Simulation summary

Task: estimate the r2SCAN+rVV10 result for the etch step (*Ge)2Ge(OH)2 + H2O(g) + H2O(g) → (*Ge)Ge(OH)3 + *GeH + H2O(g) (H2O breaking the Ge-Ge back bond, with a second H2O as the proton's relay; once the site has reacted with 1 H2O) on Ge(111):H (1 H per top Ge) (lateral cell size: 1.25 nm²) (remark: its k-points omit Γ, so the gap may be too wide).
Answer: E_LUMO of the reacted slab (E_vac = 0, any gas product removed) -3.30 eV

Task: estimate the r2SCAN+rVV10 result for the etch step (*N)SiF3 + CH3F(g) → *N(CH3) + SiF4(g) (CH3F breaking the last Si-N back bond; once the site has reacted with 2 HF) on β-Si3N4(0001) with 6.0 F and 6.0 NH per nm² (1.50 nm² cell) (remark: one edge is a state of the slab's back).
Answer: E_LUMO of the reacted slab (E_vac = 0, any gas product removed) -1.38 eV

Q: What does HSE06-D3(BJ)//r2SCAN+rVV10 give for the etch step (*Si)2(*SiH)Si• + CH3Cl(g) → (*Si)2(*SiH)SiCl + CH3(g) (the dangling bond taking Cl from CH3Cl) on H-terminated Si(100)-(2×1) (one H per dimer atom) (lateral cell size: 1.18 nm²) (remark: its k-points omit Γ, so the gap may be too wide)?
A: The E_LUMO of the reacted slab (E_vac = 0, any gas product removed) is -3.61 eV.

Q: What does HSE06-D3(BJ)//r2SCAN+rVV10 give for the reaction O-AlMe(OiPr)* + H2 → O-AlH(OiPr)* + CH4 (co-reactant's ligand exchange; following O-H* + AlMe2(OiPr) → O-AlMe(OiPr)* + CH4; the grafted Al is bonded to one O and one OH of the surface) on α-cristobalite SiO2(101) with 4.9 single silanols per nm² (1.63 nm² cell)?
A: The post-reaction slab LUMO (vs. vacuum, any volatile product removed) is -1.31 eV.